First-principles data

HgZnSeTe [No. 156], (11-20)-oriented surface, 10.8 Å film by HSE03 => ionization potential 5.7 eV